First-principles data

Q: What does ωB97M-V//r²SCAN+rVV10 give for MoO2Cl2 adsorbed on a full inhibitor layer of (3-aminopropyl)triethoxysilane (bound by APTES + H* → SiC7H18NO2* + C2H6O; 1.4 per nm²) on OH-terminated amorphous SiO₂ (4.1 OH nm⁻²) (A = 1.45 nm² per cell) (remark: not checked against measurements; one patch of a glass that a learned potential made; the slab has a lower form)?
A: The molecular adsorption energy (negative if bound) is -1.02 eV.

Q: What does rev-vdW-DF2//r²SCAN+rVV10 give for MoO2Cl2 adsorbed on a full inhibitor layer of benzenethiol (bound by PhSH → C6H5S* + ½ H2; 2.8 per nm²), less one molecule per cell, on clean (100)-oriented TiN surface (A = 1.78 nm² per cell) (remark: not checked against measurements; its electronic state is in doubt)?
A: The molecular adsorption energy (negative if bound) is -3.54 eV.

Q: What does HSE06-D3(BJ)//r²SCAN+rVV10 give for butanethiol adsorbed on Si(100)-(2×1), with one Cl on each dimer atom (1.18 nm² cell) (remark: not checked against measurements)?
A: The molecular adsorption energy (negative if bound) is -0.39 eV.

Task: estimate the rev-vdW-DF2//r²SCAN+rVV10 result for bis(tert-butylimido)bis(dimethylamido)molybdenum adsorbed on a full inhibitor layer of ethanol (bound by EtOH → C2H5O* + ½ H2; 5.9 per nm²), less one molecule per cell, on bare (110) face of molybdenum (A = 1.54 nm² per cell) (remark: not checked against measurements; the reference layer relaxed to a lower form).
Answer: molecular adsorption energy (negative if bound) -0.65 eV

Task: estimate the rev-vdW-DF2//r²SCAN+rVV10 result for (2,4-dimethylpentadienyl)(ethylcyclopentadienyl)ruthenium adsorbed on a full inhibitor layer of trimethoxy(propyl)silane (bound by Si(nPr)(OMe)3 → SiC6H15O3* + ½ H2; 1.9 per nm²), less one molecule per cell, on bare (0001) face of ruthenium (A = 1.57 nm² per cell) (remark: not checked against measurements).
Answer: molecular adsorption energy (negative if bound) -0.93 eV

Q: What does optB88-vdW//r²SCAN+rVV10 give for (cyclopentadienyl)tris(dimethylamido)hafnium adsorbed on a full inhibitor layer of methanethiol (bound by MeSH → CH3S* + ½ H2; 6.1 per nm²), less one molecule per cell, on bare (111) face of copper (A = 1.48 nm² per cell) (remark: not checked against measurements)?
A: The molecular adsorption energy (negative if bound) is -1.07 eV.

Q: What does r²SCAN+rVV10 give for tricarbonyl(cycloheptatriene)molybdenum adsorbed on amorphous MoO₃ with 4.1 OH/nm² (model of the native oxide on Mo) (A = 1.46 nm² per cell) (remark: not checked against measurements; an electron probably moves on adsorption; one patch of a glass that a learned potential made)?
A: The molecular adsorption energy (negative if bound) is -1.16 eV.

Task: estimate the optB88-vdW//r²SCAN+rVV10 result for trimethylaluminium adsorbed on a full inhibitor layer of bis(dimethylamino)dimethylsilane (bound by SiMe2(NMe2)2 + H* → SiC4H12N* + C2H7N; 1.8 per nm²) on OH-terminated amorphous Al₂O₃ (7.2 OH nm⁻²) (A = 1.11 nm² per cell) (remark: not checked against measurements; one patch of a glass that a learned potential made; the slab has a lower form).
Answer: molecular adsorption energy (negative if bound) -1.70 eV

Q: What does rev-vdW-DF2//r²SCAN+rVV10 give for bis(cyclopentadienyl)dimethylhafnium adsorbed on a full inhibitor layer of aniline (bound by aniline → C6H6N* + ½ H2; 2.0 per nm²) on bare (110) face of tungsten (A = 1.48 nm² per cell) (remark: not checked against measurements)?
A: The molecular adsorption energy (negative if bound) is -0.83 eV.

Q: What does rev-vdW-DF2//r²SCAN+rVV10 give for tetrakis(ethylmethylamido)hafnium adsorbed on a full inhibitor layer of aniline (bound by aniline + OH* → C6H6N* + H2O; 4.2 per nm²), less one molecule per cell, on OH-terminated amorphous HfO₂ (6.7 OH nm⁻²) (A = 1.19 nm² per cell) (remark: not checked against measurements; crowded by its periodic images; one patch of a glass that a learned potential made)?
A: The molecular adsorption energy (negative if bound) is -0.79 eV.

Q: What does HSE06-D3(BJ)//r²SCAN+rVV10 give for TiCl4 adsorbed on a full inhibitor layer of bis(dimethylamino)dimethylsilane (bound by SiMe2(NMe2)2 + H* → SiC4H12N* + C2H7N; 2.0 per nm²) on OH-terminated amorphous TiO₂ (4.1 OH nm⁻²) (A = 1.46 nm² per cell) (remark: not checked against measurements; one patch of a glass that a learned potential made)?
A: The molecular adsorption energy (negative if bound) is -0.76 eV.

Q: What does r²SCAN+rVV10 give for bis(ethylcyclopentadienyl)ruthenium adsorbed on a full inhibitor layer of aniline (bound by aniline + OH* → C6H6N* + H2O; 2.3 per nm²) on monoclinic ZrO₂(1̄11), hydroxylated (4.5 bridging OH per nm²) (A = 1.33 nm² per cell) (remark: not checked against measurements)?
A: The molecular adsorption energy (negative if bound) is -1.02 eV.

Q: What does r²SCAN+rVV10 give for acetylacetone (enol) adsorbed on disordered RuO2 layer on Ru(0001), with 3.8 OH per nm² (a model of ruthenium's native oxide) (1.57 nm² cell) (remark: not checked against measurements; one patch of a glass that a learned potential made)?
A: The molecular adsorption energy (negative if bound) is -1.42 eV.

Q: What does rev-vdW-DF2//r²SCAN+rVV10 give for HfCl4 adsorbed on a full inhibitor layer of aniline (bound by aniline + OH* → C6H6N* + H2O; 4.3 per nm²) on OH-terminated amorphous InGaZnO₄ (6.9 OH nm⁻²) (A = 1.16 nm² per cell) (remark: not checked against measurements; one patch of a glass that a learned potential made; the slab has a lower form)?
A: The molecular adsorption energy (negative if bound) is -0.44 eV.

Task: estimate the rev-vdW-DF2//r²SCAN+rVV10 result for aniline adsorbed on bare tetragonal W2N(001), of the β-Mo2N type (A = 1.46 nm² per cell) (remark: not checked against measurements; its electronic state is in doubt; the slab has a lower form).
Answer: molecular adsorption energy (negative if bound) -3.05 eV

Q: What does r²SCAN+rVV10 give for tetrakis(dimethylamido)hafnium adsorbed on a full inhibitor layer of aniline (bound by aniline → C6H6N* + H*; 4.5 per nm²), less one molecule per cell, on bare TiSi₂(001) in the C54 phase (A = 1.57 nm² per cell) (remark: not checked against measurements; other bonds change too; the slab has a lower form)?
A: The molecular adsorption energy (negative if bound) is -0.91 eV.